BaIrSnO₆ (P312), at the lattice parameters of BaIrGeO₆ by HSE06 hybrid DFT => frequency of the lowest Γ-point optical mode (negative values denote imaginary frequencies) 97.97 cm^-1